At the rev-vdW-DF2 level, SiCl/Si-terminated Mo₃Si(110) with an F precoverage of 14.8 nm⁻² (surface cell area 1.35 nm²) (remark: the surface itself rearranges; the layer rearranges into a higher form than its reference, and a lower one may exist; the layer has a lower arrangement that the search missed; may include a further rebuilding of the surface) shows a minimum adsorbate–surface Si–Mo distance of 2.43 Å, a nearest-neighbour distance from adsorbate Si to surface Si of 2.59 Å and an intramolecular Si–Cl bond length of the adsorbed species of 2.02 Å.